Relaxed structures from a DFT study of N on As's site at the perfect screw dislocation in GaAs (F-43m)

They can include metastable forms and reference structures, such as a clean host or a free molecule. Learned potentials proposed many of the starting structures, and made any amorphous part.

The defect in the dipole's cell (As287Ga288N, charge +2), relaxed in r2SCAN:
576
Lattice="21.2493 -19.6576 2.0034 20.655 19.6576 -2.0062 0 0 16.0337" pbc="T T T"
Ga 30.109 10.233 -0.99
As 13.831 9.368 -0.767
As 27.781 9.451 -0.773
Ga 13.831 6.908 -0.684
As 25.459 6.195 -0.563
Ga 16.147 10.188 -0.604
Ga 23.116 10.269 -0.572
As 16.146 12.644 -0.576
Ga 25.43 13.559 -0.606
As 18.504 6.129 -0.503
Ga 20.809 6.974 -0.487
As 20.805 9.427 -0.533
As 23.113 12.723 -0.514
Ga 18.456 13.483 -0.483
Ga 18.531 3.678 -0.354
As 18.435 15.937 -0.342
Ga 20.737 16.788 -0.307
As 20.64 19.237 -0.057
Ga 16.431 0.385 -0.037
Ga 23.23 0.444 -0.035
Ga 40.695 0.4 -0.007
As 27.762 -0.383 0.058
Ga 5.788 0.48 0.109
As 25.702 -3.657 0.421
Ga 14.126 -2.954 0.385
As 5.687 2.919 0.384
Ga 36.007 3.634 0.405
Ga 28.019 -2.836 0.524
As 33.697 2.779 0.561
Ga 8.002 3.691 0.623
As 11.857 -3.883 0.691
As 8.007 6.158 0.739
Ga 11.815 -6.298 0.765
As 30.411 -6.946 0.856
Ga 31.299 6.958 0.873
As 10.334 9.397 0.989
As 31.295 9.412 0.964
As 9.463 -6.972 1.109
Ga 10.326 6.935 1.068
Ga 32.726 -6.154 1.193
Ga 28.873 3.84 1.249
As 28.947 6.257 1.208
Ga 12.667 10.165 1.208
As 32.716 -3.677 1.265
As 12.725 2.787 1.335
Ga 26.611 10.286 1.271
As 26.617 12.743 1.35
As 15.01 6.103 1.37
Ga 24.285 7.013 1.449
As 17.318 9.384 1.418
As 24.292 9.463 1.416
Ga 14.985 13.444 1.423
Ga 7.043 -2.769 1.522
Ga 15.025 3.643 1.523
As 21.981 6.165 1.527
Ga 17.324 6.929 1.475
Ga 19.63 10.224 1.471
As 19.621 12.678 1.516
Ga 21.932 13.52 1.514
As 4.741 -3.641 1.575
Ga 35.04 -2.926 1.578
As 26.614 2.951 1.598
As 10.717 -0.569 1.663
As 19.703 2.855 1.69
Ga 21.995 3.714 1.67
As 21.899 15.971 1.669
As 34.958 -0.473 1.923
Ga 12.95 0.372 1.923
As 17.505 -0.45 2.037
As 24.363 -0.393 2.032
Ga 2.271 0.435 1.991
Ga 19.793 0.41 1.99
Ga 37.268 0.38 1.998
Ga 26.6 0.524 1.973
As 6.958 -0.335 2.092
As 20 -16.808 2.273
Ga 22.307 -15.958 2.298
As 22.201 -3.688 2.31
Ga 17.573 -2.902 2.286
As 22.281 -13.503 2.439
As 19.926 -6.984 2.448
As 15.273 -3.751 2.408
Ga 24.501 -2.843 2.359
As 37.19 2.822 2.358
Ga 4.532 3.725 2.405
Ga 17.639 -12.733 2.48
Ga 24.594 -12.669 2.518
As 17.626 -10.278 2.536
Ga 19.939 -9.441 2.493
Ga 15.284 -6.205 2.537
Ga 22.235 -6.146 2.459
As 15.322 -13.568 2.57
As 24.591 -10.209 2.553
As 26.907 -6.913 2.624
Ga 10.615 -2.914 2.611
Ga 12.973 -9.476 2.745
Ga 26.904 -9.374 2.69
As 29.252 -3.635 2.658
As 9.174 3.011 2.725
Ga 32.549 3.655 2.669
As 12.973 -7.028 2.766
Ga 29.238 -6.123 2.804
As 32.482 6.11 2.808
Ga 30.117 10.255 3.021
Ga 9.076 0.605 3.069
As 11.52 6.108 3.141
As 33.925 -7.043 3.189
Ga 8.291 -6.099 3.178
As 30.155 3.02 3.166
Ga 11.522 3.64 3.235
Ga 27.758 7.05 3.243
Ga 31.57 -2.992 3.316
Ga 13.837 6.918 3.338
As 13.829 9.378 3.267
As 27.781 9.489 3.252
As 8.317 -3.631 3.356
Ga 16.15 10.187 3.408
Ga 23.114 10.261 3.438
As 16.148 12.642 3.438
Ga 25.427 13.543 3.402
As 18.497 6.12 3.507
As 25.454 6.215 3.454
Ga 20.805 6.966 3.523
As 20.802 9.42 3.476
As 23.11 12.714 3.493
Ga 18.457 13.484 3.53
As 36.23 -3.756 3.555
Ga 3.547 -2.836 3.641
As 16.214 2.818 3.592
Ga 25.437 3.772 3.591
Ga 38.533 -2.905 3.686
As 23.161 2.898 3.703
Ga 18.521 3.665 3.658
As 18.433 15.939 3.676
Ga 20.734 16.792 3.71
Ga 29.879 0.732 3.753
As 38.479 -0.453 3.942
As 3.379 -0.397 3.98
As 20.961 -0.421 4.023
As 27.79 -0.386 4.032
Ga 16.27 0.379 3.982
Ga 33.992 0.414 4.033
Ga 40.767 0.405 3.996
Ga 23.226 0.455 3.998
As 20.642 19.24 3.992
As 13.944 -0.479 4.077
Ga 5.649 0.436 4.07
As 23.477 -16.774 4.279
Ga 18.845 -15.99 4.313
As 18.74 -3.724 4.306
Ga 21.038 -2.872 4.285
As 31.781 -0.62 4.323
Ga 18.766 -6.178 4.447
As 25.686 -3.653 4.428
Ga 14.083 -2.923 4.393
As 5.707 2.905 4.394
Ga 36.043 3.656 4.424
As 18.809 -13.536 4.463
As 25.759 -13.478 4.53
Ga 21.122 -12.696 4.454
As 21.107 -10.239 4.499
Ga 23.421 -9.406 4.542
As 16.457 -7.018 4.528
As 23.408 -6.946 4.489
Ga 28.003 -2.862 4.549
Ga 14.164 -12.754 4.62
Ga 16.466 -9.471 4.558
Ga 25.722 -6.121 4.586
As 33.727 2.81 4.583
Ga 28.073 -12.663 4.704
As 14.15 -10.306 4.7
As 28.073 -10.209 4.715
As 11.749 -3.661 4.678
Ga 7.995 3.829 4.684
Ga 11.765 -6.144 4.766
As 7.985 6.252 4.763
Ga 30.4 -9.439 4.944
As 30.411 -6.979 4.865
Ga 31.305 6.956 4.876
As 10.335 9.413 5.003
As 31.294 9.409 4.968
As 9.455 -6.944 5.126
Ga 10.33 6.953 5.076
Ga 32.768 -6.323 5.186
As 28.96 6.226 5.197
As 32.814 -3.897 5.252
Ga 28.895 3.8 5.251
Ga 12.662 10.183 5.251
Ga 26.603 10.282 5.299
As 12.719 2.737 5.375
As 15.006 6.081 5.385
As 17.317 9.38 5.43
As 24.286 9.461 5.431
As 26.603 12.734 5.372
Ga 14.985 13.436 5.439
Ga 7.061 -2.812 5.498
Ga 15.023 3.616 5.544
As 21.978 6.165 5.541
Ga 17.319 6.923 5.487
Ga 24.281 7.013 5.469
Ga 19.63 10.222 5.48
As 19.627 12.678 5.525
Ga 21.938 13.523 5.523
As 4.747 -3.66 5.579
Ga 35.092 -2.966 5.574
As 26.623 2.941 5.599
Ga 9.039 0.553 5.675
As 19.702 2.855 5.7
Ga 21.994 3.715 5.687
As 21.91 15.977 5.677
As 35.159 -0.507 5.924
As 17.511 -0.455 5.99
As 6.828 -0.392 6.023
As 24.384 -0.395 6.048
Ga 2.282 0.437 6.047
Ga 19.793 0.409 5.979
Ga 37.409 0.381 6.009
Ga 26.63 0.514 5.992
Ga 12.852 0.331 6.139
As 20.014 -16.806 6.284
Ga 22.316 -15.959 6.305
As 22.208 -3.684 6.328
Ga 17.566 -2.903 6.283
As 22.289 -13.505 6.448
As 15.268 -3.757 6.39
Ga 24.511 -2.845 6.383
As 37.21 2.814 6.369
Ga 4.531 3.727 6.39
Ga 17.65 -12.722 6.492
Ga 24.6 -12.668 6.529
Ga 19.945 -9.434 6.506
As 19.93 -6.978 6.463
Ga 15.284 -6.21 6.534
Ga 22.241 -6.142 6.473
As 15.333 -13.553 6.592
As 17.631 -10.269 6.552
As 24.587 -10.213 6.562
As 26.895 -6.942 6.627
Ga 12.971 -9.474 6.72
Ga 26.905 -9.402 6.693
As 12.965 -7.023 6.714
As 29.219 -3.693 6.651
As 9.169 2.867 6.658
Ga 32.534 3.664 6.694
Ga 29.218 -6.16 6.806
Ga 10.613 -3.016 6.825
As 31.748 -0.675 6.824
As 32.476 6.116 6.82
Ga 30.109 10.23 7.033
As 10.698 -0.591 7.086
As 11.504 6.106 7.145
Ga 8.27 -6.109 7.202
Ga 31.567 -3.109 7.156
As 30.144 3 7.2
Ga 11.476 3.642 7.21
As 33.912 -7.019 7.263
Ga 13.831 6.902 7.346
Ga 27.776 6.991 7.266
As 13.833 9.36 7.278
As 27.784 9.442 7.261
As 8.274 -3.654 7.398
Ga 29.833 0.645 7.408
Ga 16.149 10.185 7.42
Ga 25.429 13.56 7.417
As 18.503 6.13 7.517
As 25.458 6.195 7.464
Ga 20.808 6.976 7.534
As 20.804 9.428 7.487
Ga 23.114 10.271 7.45
As 16.147 12.64 7.454
As 23.112 12.724 7.507
Ga 18.457 13.479 7.539
As 36.229 -3.771 7.581
Ga 3.561 -2.826 7.645
As 16.236 2.82 7.61
Ga 25.453 3.753 7.612
Ga 38.524 -2.909 7.706
As 23.168 2.889 7.714
Ga 18.529 3.679 7.668
As 18.433 15.931 7.687
Ga 20.734 16.786 7.716
Ga 33.88 0.344 7.868
As 38.448 -0.463 8.016
As 3.485 -0.383 8.003
As 20.949 -0.416 8.036
Ga 16.428 0.385 7.984
Ga 23.24 0.447 8.025
Ga 40.732 0.402 8.037
As 20.651 19.234 7.986
As 14.189 -0.504 8.064
As 27.811 -0.407 8.069
Ga 5.789 0.481 8.129
As 23.474 -16.769 8.297
Ga 18.856 -15.984 8.326
As 18.728 -3.717 8.313
Ga 21.029 -2.867 8.294
As 25.711 -3.653 8.438
Ga 14.125 -2.954 8.404
As 5.688 2.921 8.403
Ga 35.998 3.611 8.424
As 18.816 -13.533 8.472
As 25.764 -13.474 8.543
Ga 21.128 -12.693 8.462
As 21.113 -10.238 8.509
As 16.445 -7.011 8.539
As 23.417 -6.944 8.499
Ga 18.757 -6.173 8.457
Ga 14.155 -12.735 8.635
Ga 16.457 -9.466 8.57
Ga 23.427 -9.402 8.553
Ga 25.733 -6.117 8.596
Ga 28.042 -2.867 8.579
As 33.675 2.739 8.581
Ga 8.003 3.695 8.641
As 14.132 -10.278 8.709
As 28.075 -10.185 8.742
As 11.856 -3.885 8.71
Ga 28.07 -12.637 8.751
Ga 11.815 -6.3 8.785
As 8.009 6.163 8.757
As 30.405 -6.95 8.876
Ga 31.297 6.943 8.9
Ga 30.406 -9.418 8.961
As 10.332 9.409 9.011
As 31.292 9.398 8.983
As 9.462 -6.974 9.128
Ga 10.327 6.944 9.087
Ga 32.713 -6.148 9.212
As 28.973 6.161 9.229
Ga 12.655 10.201 9.235
As 32.692 -3.666 9.294
Ga 28.931 3.711 9.32
Ga 26.611 10.282 9.296
As 12.725 2.787 9.353
As 15.011 6.1 9.395
As 17.318 9.386 9.442
As 24.291 9.462 9.436
As 26.617 12.74 9.37
Ga 14.973 13.467 9.441
Ga 7.043 -2.768 9.541
Ga 15.024 3.641 9.544
As 21.98 6.164 9.547
Ga 17.323 6.932 9.496
Ga 24.284 7.011 9.475
Ga 19.629 10.225 9.491
As 19.62 12.678 9.538
Ga 21.93 13.52 9.534
As 4.741 -3.64 9.596
Ga 35.034 -2.944 9.554
As 26.636 2.919 9.62
As 10.715 -0.569 9.679
As 19.704 2.854 9.709
Ga 21.996 3.714 9.695
As 21.897 15.97 9.691
As 34.874 -0.52 9.924
Ga 12.947 0.371 9.941
Ga 2.278 0.437 10.02
Ga 19.789 0.409 10.015
Ga 37.197 0.354 10.019
As 17.503 -0.452 10.057
As 24.439 -0.394 10.063
As 6.96 -0.334 10.111
Ga 26.713 0.5 10.053
As 20.008 -16.807 10.303
Ga 22.314 -15.952 10.322
As 22.211 -3.687 10.328
Ga 17.571 -2.904 10.305
As 15.271 -3.754 10.426
Ga 24.515 -2.846 10.384
As 37.155 2.794 10.385
Ga 4.535 3.731 10.424
As 22.288 -13.497 10.461
Ga 17.635 -12.742 10.499
Ga 24.601 -12.658 10.538
Ga 19.939 -9.443 10.511
As 19.928 -6.985 10.466
Ga 22.239 -6.145 10.478
As 15.315 -13.585 10.59
As 17.623 -10.284 10.555
As 24.602 -10.195 10.572
As 26.934 -6.881 10.64
Ga 15.282 -6.208 10.557
Ga 10.614 -2.915 10.628
Ga 26.918 -9.348 10.707
As 29.323 -3.553 10.672
As 9.176 3.013 10.742
Ga 32.495 3.632 10.738
Ga 12.97 -9.484 10.767
As 12.97 -7.035 10.786
Ga 29.268 -6.052 10.817
As 32.477 6.088 10.83
Ga 30.114 10.245 11.039
Ga 9.078 0.607 11.086
As 33.904 -6.995 11.224
Ga 8.29 -6.101 11.196
Ga 31.619 -2.552 11.246
As 30.189 2.814 11.239
As 11.52 6.113 11.158
Ga 11.522 3.644 11.252
Ga 27.777 7.006 11.255
As 13.825 9.394 11.28
As 27.787 9.456 11.261
As 8.317 -3.632 11.374
Ga 13.834 6.929 11.355
Ga 16.145 10.202 11.426
Ga 25.426 13.546 11.417
N 31.771 -0.646 11.47
As 18.497 6.119 11.524
As 25.462 6.198 11.467
Ga 20.803 6.967 11.541
As 20.802 9.42 11.493
Ga 23.113 10.262 11.455
As 16.136 12.658 11.457
As 23.11 12.714 11.51
Ga 18.449 13.49 11.548
As 36.193 -3.739 11.579
As 16.214 2.815 11.608
Ga 25.454 3.755 11.613
Ga 38.5 -2.909 11.703
Ga 3.544 -2.834 11.66
Ga 30.271 0.387 11.693
As 23.17 2.889 11.716
Ga 18.519 3.665 11.674
As 18.416 15.943 11.691
Ga 20.72 16.791 11.725
Ga 33.475 0.136 11.943
As 38.426 -0.46 11.962
As 3.386 -0.396 12.004
As 20.976 -0.424 12.032
Ga 16.265 0.376 11.998
Ga 23.25 0.443 12.009
Ga 40.726 0.398 12.017
As 20.629 19.239 12
As 13.94 -0.481 12.094
As 27.976 -0.39 12.077
Ga 5.654 0.438 12.09
As 23.481 -16.771 12.302
Ga 18.817 -16.005 12.335
As 18.741 -3.728 12.322
Ga 21.04 -2.875 12.3
As 25.7 -3.658 12.444
Ga 14.081 -2.926 12.411
As 5.71 2.907 12.411
Ga 35.931 3.555 12.448
As 18.796 -13.55 12.483
As 25.764 -13.47 12.548
Ga 21.112 -12.703 12.473
As 21.104 -10.246 12.517
As 16.455 -7.026 12.546
As 23.413 -6.948 12.506
Ga 18.763 -6.183 12.464
Ga 14.153 -12.775 12.645
Ga 16.459 -9.481 12.577
Ga 23.42 -9.407 12.559
Ga 25.728 -6.118 12.602
Ga 28.012 -2.845 12.552
As 33.607 2.638 12.609
Ga 28.077 -12.648 12.722
As 14.146 -10.323 12.72
As 28.081 -10.19 12.732
As 11.747 -3.664 12.695
Ga 7.998 3.835 12.7
Ga 11.762 -6.148 12.784
As 7.988 6.259 12.778
As 30.411 -6.933 12.878
Ga 31.294 6.942 12.897
Ga 30.404 -9.401 12.959
As 10.335 9.429 13.012
As 31.291 9.398 12.984
As 9.454 -6.951 13.142
Ga 10.332 6.965 13.089
Ga 32.728 -6.141 13.174
As 32.731 -3.687 13.224
As 28.966 6.165 13.205
Ga 12.651 10.232 13.244
Ga 28.935 3.715 13.263
Ga 26.605 10.279 13.299
As 12.719 2.737 13.39
As 15.007 6.081 13.395
As 17.317 9.383 13.442
As 24.288 9.457 13.442
As 26.604 12.731 13.38
Ga 7.062 -2.812 13.514
Ga 17.319 6.925 13.501
Ga 24.283 7.008 13.476
Ga 19.629 10.224 13.495
As 19.625 12.68 13.539
Ga 14.969 13.467 13.455
Ga 21.937 13.524 13.537
As 4.748 -3.659 13.595
Ga 35.037 -2.919 13.603
As 26.637 2.922 13.612
Ga 15.023 3.616 13.558
As 21.979 6.162 13.552
Ga 9.042 0.555 13.692
As 19.702 2.853 13.711
Ga 21.994 3.712 13.694
As 21.908 15.978 13.688
As 34.937 -0.478 13.883
As 17.51 -0.458 14
As 6.833 -0.392 14.04
As 24.424 -0.395 14.042
Ga 19.792 0.406 13.982
Ga 37.239 0.355 13.978
Ga 26.698 0.495 13.979
Ga 2.272 0.437 14.06
Ga 12.853 0.331 14.156
As 19.999 -16.812 14.301
Ga 22.306 -15.963 14.321
As 22.21 -3.689 14.341
Ga 17.565 -2.906 14.297
As 15.267 -3.76 14.405
Ga 24.512 -2.842 14.389
As 37.174 2.795 14.381
Ga 4.53 3.726 14.404
As 22.285 -13.507 14.465
Ga 17.611 -12.762 14.51
Ga 24.598 -12.666 14.546
Ga 19.931 -9.451 14.522
As 19.925 -6.991 14.479
Ga 15.281 -6.213 14.55
Ga 22.237 -6.148 14.487
As 15.29 -13.624 14.61
As 17.614 -10.298 14.568
As 24.591 -10.209 14.578
As 26.907 -6.927 14.645
Ga 12.966 -9.482 14.737
Ga 26.909 -9.389 14.71
As 12.963 -7.029 14.73
As 29.244 -3.643 14.664
As 9.17 2.87 14.673
Ga 32.483 3.638 14.709
Ga 29.228 -6.111 14.825
Ga 10.613 -3.016 14.841
As 32.467 6.101 14.837
As 10.699 -0.59 15.103
As 33.89 -6.957 15.234
Ga 8.27 -6.11 15.216
Ga 31.56 -2.893 15.203
As 31.705 -0.488 15.163
Ga 11.478 3.644 15.224
As 11.504 6.108 15.156
Ga 27.773 7.004 15.245
As 30.11 3.021 15.284
As 8.275 -3.654 15.413
As 36.203 -3.74 15.601
As 16.237 2.82 15.623
Ga 25.448 3.752 15.606
Ga 38.504 -2.9 15.721
Ga 3.559 -2.826 15.658
As 23.163 2.889 15.719
Ga 29.87 0.693 15.829
As 38.395 -0.452 15.976
As 3.482 -0.384 16.013
As 20.942 -0.419 16.036
Ga 33.81 0.364 15.977
As 14.192 -0.503 16.079
As 23.472 -16.77 16.309
Ga 18.824 -15.999 16.335
As 18.726 -3.719 16.327
Ga 21.027 -2.869 16.304
As 18.802 -13.546 16.487
Ga 21.115 -12.702 16.475
As 21.106 -10.246 16.523
As 23.412 -6.949 16.515
Ga 18.754 -6.176 16.47
As 25.763 -13.475 16.558
Ga 14.139 -12.747 16.646
Ga 16.451 -9.472 16.583
Ga 23.42 -9.408 16.567
As 16.443 -7.015 16.554
Ga 25.726 -6.121 16.608
As 14.129 -10.286 16.723
Ga 28.071 -12.637 16.766
As 28.076 -10.186 16.758
Ga 30.407 -9.415 16.975
